Computed values

| formula | symmetry | case | functional | remark | result |
|---|---|---|---|---|---|
| La2Zr3Zn2 | R3m | (11-20) surface, 7.6 Å film | r2SCAN+SOC | doubtful: it includes the strain energy of another functional's geometry | surface energy 1.2 J/m2 |
| Al5P2Sb3 | R3m | (11-20) surface, 4.2 Å film | GGA-PBEsol | - | E_vac − E_VBM 5.5 eV |
| MgZnSi2N4 | I-4 | - | GGA-PBEsol | doubtful: it relaxed to a cell whose proportions differ from the given one's by over 8% | mean atomic volume 10 Å3/atom |
| Gd₂CuS₂Te₂O₁₄ | P1̄ | neutral O monovacancy (site 3 of 7), 42-atom simulation cell, with respect to the elemental phases | GGA-PBEsol | - | formation enthalpy 3.0 eV |
| Ag₂Zn₂Sn | P4/mbm | Au-for-Zn substitution, site fraction 1/12 | HSE | doubtful | energy of substitution -0.5 eV |
| AuZnGe | F4̄3m | (110) slab, thickness t = 6.4 Å | GGA-PBEsol | - | electron work function 4.6 eV |
| Sr₂CdSb₂ | Cmc2₁ | (100) slab, thickness t = 7.1 Å | HISS | - | calculated band gap 1.0 eV |
| Mo₂SSeTe₂ | Cm | 2D form, 1 ML | r2SCAN+D3(BJ) | - | calculated direct band gap 1.384 eV |